Simulation summary

formula & case & method & remark & DOS within ~0.2 eV of E_F [states/eV per atom] \\
\hline
Mg2Ag & (001) film, about 10 Å thick, with Zn for the outermost Mg & DFT (r2SCAN) & doubtful & 0.280 \\